| compound | symmetry | case | theory | remark | result |
|---|---|---|---|---|---|
| LiSb₃O₄Br₂ | Amm2 | - | r2SCAN+D4 | - | lowest optical phonon at the zone centre (negative if imaginary) 65.79 cm⁻¹; mean electronic relative permittivity 5.771; long-wavelength refractive index (mean over directions) 2.402 |
| BiScOS2 | P4/nmm | - | MACE-MPA-0 (machine-learned potential) | - | lowest optical phonon at the zone centre (negative if imaginary) 26.86 cm⁻¹ |
| CsBaH₃ | Pm3̄m | - | SevenNet-0 (machine-learned potential) | - | lowest optical phonon at the zone centre (negative if imaginary) -201.3 cm⁻¹ |
| Y₂ScGaN₄ | Pmmm | - | PET-MAD-S 1.6 (machine-learned potential) | - | lowest optical phonon at the zone centre (negative if imaginary) -177.6 cm⁻¹ |
| YWAs₃ | P2₁/m | - | PBEsol | - | lowest optical phonon at the zone centre (negative if imaginary) 34.27 cm⁻¹ |
| Fr4CuBr3 | Cmmm | - | PET-MAD-S 1.6+D3(BJ) (machine-learned potential) | doubtful: it relaxed to a cell whose proportions differ from the given one's by over 8% | lowest optical phonon at the zone centre (negative if imaginary) 14.64 cm⁻¹ |
| ZrTaSi₃C₅ | Cm | - | SevenNet-l3i5 (machine-learned potential) | - | lowest optical phonon at the zone centre (negative if imaginary) 88.32 cm⁻¹ |
| CH₃F₂NOS | P1̄ | at 0.5 gigapascals | r2SCAN+D3(BJ) | - | lowest optical phonon at the zone centre (negative if imaginary) 39.78 cm⁻¹ |
| MgZn4S2Se3 | R3m | - | PET-OMat-S (machine-learned potential) | - | lowest optical phonon at the zone centre (negative if imaginary) 34.99 cm⁻¹ |
| Zr3PtNiCuAl3 | P-6 | - | MACE-MPA-0 (machine-learned potential) | - | lowest optical phonon at the zone centre (negative if imaginary) 101.4 cm⁻¹ |
| Ti2Ir5Mn | Amm2 | - | PET-OMat-S (machine-learned potential) | - | lowest optical phonon at the zone centre (negative if imaginary) 78.38 cm⁻¹ |
| C₂H₄O₂SSe | Pc | - | PET-OMat-S+D3(BJ) (machine-learned potential) | - | lowest optical phonon at the zone centre (negative if imaginary) 52.33 cm⁻¹ |
| FeC₄N₆ | P4₂/mnm | - | PET-OMat-S+D3(BJ) (machine-learned potential) | - | lowest optical phonon at the zone centre (negative if imaginary) 41.10 cm⁻¹ |
| Pd2CuSn | P4/mmm | at 6 GPa | vdW-DF3-opt1 | - | lowest optical phonon at the zone centre (negative if imaginary) 106.5 cm⁻¹ |
| Nb₄GaC₂ | R3̄m | - | PBEsol | - | lowest optical phonon at the zone centre (negative if imaginary) 73.22 cm⁻¹ |
| ZnAs₂Te | R3m | - | PBEsol+D3 | - | lowest optical phonon at the zone centre (negative if imaginary) 49.38 cm⁻¹ |
| Be₂AlGaSi₂P₆ | P1 | - | MACE-MPA-0 (machine-learned potential) | - | lowest optical phonon at the zone centre (negative if imaginary) 104.2 cm⁻¹ |
| Ti₁₅Cd₆Bi₂As | Fmmm | - | PBEsol | - | lowest optical phonon at the zone centre (negative if imaginary) 46.40 cm⁻¹ |
| YPd4Cu2In | R-3m | - | PET-OMAD-S (machine-learned potential) | - | lowest optical phonon at the zone centre (negative if imaginary) 46.57 cm⁻¹ |
| NbNi₃ | P6₃/mmc | - | SevenNet-0 (machine-learned potential) | - | lowest optical phonon at the zone centre (negative if imaginary) 92.34 cm⁻¹ |
| V2Ru | I4/mmm | - | LDA | - | lowest optical phonon at the zone centre (negative if imaginary) 201.5 cm⁻¹ |
| C4H4N8O2 | P21/c | at 4.5 GPa | HSE06+D3(BJ) | - | lowest optical phonon at the zone centre (negative if imaginary) 68.76 cm⁻¹ |
| Ti₃Mn₈Al | P3m1 | - | MACE-MPA-0 (machine-learned potential) | - | lowest optical phonon at the zone centre (negative if imaginary) 93.32 cm⁻¹ |
| Pd6Ge2Si | P-62m | - | PET-OMat-S (machine-learned potential) | - | lowest optical phonon at the zone centre (negative if imaginary) 57.70 cm⁻¹ |